First-principles data

Cu on the Al site at the Σ3 (112)[11̄0] symmetric tilt grain boundary of CsCl-type RuAl, 1.15 solute atoms per nm² by RPBE (remark: not checked against measurements; a lower, rearranged form isn't counted) -> segregation energy from the same sort of site in bulk RuAl (negative if bound) (most stable site) -0.34 eV